Simulation summary

crystal; space group; case; functional; remark; result
V4AlC2P; P-6m2; -; r2SCAN+D3(BJ)-ATM; -; density of states within about 0.2 eV of the Fermi level 0.438 states/eV per atom
GePdPt; F4̄3m, No. 216; -; WC; -; "density of states within about 0.2 eV of the Fermi level 0.506 states/eV per atom; mean Fermi velocity 5.858 10⁵ m/s"
AuPd₂Zn₃; P4/mmm, No. 123; at 2.5 GPa; PBEsol; -; density of states within about 0.2 eV of the Fermi level 0.270 states/eV per atom
MgY2In; Fm-3m; -; r2SCAN-L; -; "density of states within about 0.2 eV of the Fermi level 0.689 states/eV per atom; mean Fermi velocity 3.100 10⁵ m/s"
C₂SbTeZr₄; P6̄m2, No. 187; -; rev-vdW-DF2; -; density of states within about 0.2 eV of the Fermi level 0.397 states/eV per atom
Ir₂MoTi₃; Cmmm, No. 65; -; HISS; -; density of states within about 0.2 eV of the Fermi level 0.116 states/eV per atom
L12 AgPt₃; Pm3̄m, No. 221; -1.6% uniaxial strain along [001]; LDA; doubtful; density of states within about 0.2 eV of the Fermi level 0.878 states/eV per atom
AlGeMn₂; I4mm, No. 107; -; r2SCAN+rVV10; doubtful: the cells may be in different spin or electronic states, so their differences needn't come from the stated change; "density of states within about 0.2 eV of the Fermi level 0.581 states/eV per atom; mean Fermi velocity 2.118 10⁵ m/s"
TiTaNb2N4; P4mm; -; r2SCAN; -; density of states within about 0.2 eV of the Fermi level 0.431 states/eV per atom
SSe₃SnTa; P3m1, No. 156; -; LDA (VWN); -; density of states within about 0.2 eV of the Fermi level 0.559 states/eV per atom
In₂Se; P3̄m1, No. 164; -1% biaxial strain in the (11-20) plane; HSE06; -; "density of states within about 0.2 eV of the Fermi level 0.262 states/eV per atom; mean Fermi velocity 8.705 10⁵ m/s; energy relative to the unstrained cell 1.109 meV/atom; mean in-plane stress, positive in tension -0.651 GPa"
ZrTiCSe; R3m; -; AM05; -; "density of states within about 0.2 eV of the Fermi level 0.170 states/eV per atom; mean Fermi velocity 3.402 10⁵ m/s"
As₂BaCrNi; I4̄m2, No. 119; at 8 GPa; r2SCAN; doubtful; "density of states within about 0.2 eV of the Fermi level 0.285 states/eV per atom; spin polarisation near the Fermi level 90.83 %; largest spin moment on one atom 2.646 μB"
Au₄Mg₃Zr; Im3̄m, No. 229; -; MS-PBEl; -; density of states within about 0.2 eV of the Fermi level 0.559 states/eV per atom
MgSe₄V₂; C2/m, No. 12; -; HSE06; doubtful: a missing or small moment may come from starting with too little spin, or none; density of states within about 0.2 eV of the Fermi level 0.193 states/eV per atom
AlCuNiTi; F4̄3m, No. 216; at 12 GPa; PBEsol; -; "density of states within about 0.2 eV of the Fermi level 0.476 states/eV per atom; mean Fermi velocity 3.228 10⁵ m/s"
Ge₂HfNb₂Zr; I4mm, No. 107; -; r2SCAN+SOC; -; density of states within about 0.2 eV of the Fermi level 0.478 states/eV per atom
BiCuZn; Cmcm, No. 63; -; HISS+SOC; -; density of states within about 0.2 eV of the Fermi level 0.258 states/eV per atom
B2 FeSi; -; -1% biaxial strain in the (110) plane; r2SCAN; doubtful: the average over energy may be far from the value at the Fermi level itself, and can even change the other way; density of states within about 0.2 eV of the Fermi level 0.263 states/eV per atom
marcasite-type N₂Ru; -; +4.5% uniaxial strain along [001]; HSE06; -; "density of states within about 0.2 eV of the Fermi level 0.194 states/eV per atom; energy relative to the unstrained cell 18.34 meV/atom; uniaxial stress, positive in tension 15.28 GPa"
C49 HfSi₂; -; at 8 GPa; r2SCAN+SOC; -; density of states within about 0.2 eV of the Fermi level 0.190 states/eV per atom
Co₂HfSi₂; I4/mmm, No. 139; -; HSE12s+SOC; -; density of states within about 0.2 eV of the Fermi level 0.280 states/eV per atom
Ti2In; P63/mmc; -; r2SCAN; -; "density of states within about 0.2 eV of the Fermi level 1.191 states/eV per atom; shear modulus (Hill average) 57.82 GPa; Young's modulus (Hill average) 148.4 GPa; elastic constant C11 201.6 GPa; elastic constant C12 109.3 GPa; elastic constant C13 44.25 GPa"
Ca2HfZrSbP3; Pm; -; TASK; -; density of states within about 0.2 eV of the Fermi level 0.092 states/eV per atom
IrLaSr; P3m1, No. 156; -; SOGGA; -; "density of states within about 0.2 eV of the Fermi level 0.458 states/eV per atom; Drude plasma energy (mean over directions) 2.356 eV; Drude plasma energy (in the basal plane) 2.356 eV; resistivity times mean free path, ρλ (mean over directions) 37.21 10⁻¹⁶ Ω m²; resistivity times mean free path, ρλ (in the basal plane) 38.16 10⁻¹⁶ Ω m²; resistivity times mean free path, ρλ (along c) 35.44 10⁻¹⁶ Ω m²"
Ga₂PtRhTi₂; P6̄m2, No. 187; +2.4% biaxial strain in the (0001) plane, other dimensions held; v2-sregTM; -; density of states within about 0.2 eV of the Fermi level 0.592 states/eV per atom
MgTi₂; I4/mmm, No. 139; -; HISS; -; "density of states within about 0.2 eV of the Fermi level 0.327 states/eV per atom; mean Fermi velocity 3.560 10⁵ m/s"
NiPt₇; Fm3̄m, No. 225; +2% biaxial strain in the (001) plane, other dimensions held; r2SCAN+rVV10; -; "density of states within about 0.2 eV of the Fermi level 1.398 states/eV per atom; spin polarisation near the Fermi level -34.05 %; largest spin moment on one atom 1.160 μB; energy relative to the unstrained cell 19.78 meV/atom; mean in-plane stress, positive in tension 10.32 GPa"
Cu2Sn; Fm-3m; -; LDA; -; "density of states within about 0.2 eV of the Fermi level 0.369 states/eV per atom; mean Fermi velocity 11.37 10⁵ m/s"
Nb2Mn; I4/mcm; -; WC; -; "density of states within about 0.2 eV of the Fermi level 1.318 states/eV per atom; spin polarisation near the Fermi level -0.29 %; largest spin moment on one atom 0.951 μB"
HfN₂Pt₃Zr₄; Fmmm, No. 69; -; PBEsol; -; density of states within about 0.2 eV of the Fermi level 0.828 states/eV per atom
MnFe2Ni; R-3m; -; PBEsol; doubtful; "density of states within about 0.2 eV of the Fermi level 1.291 states/eV per atom; mean Fermi velocity 2.922 10⁵ m/s; spin polarisation near the Fermi level -8.53 %; largest spin moment on one atom 1.368 μB"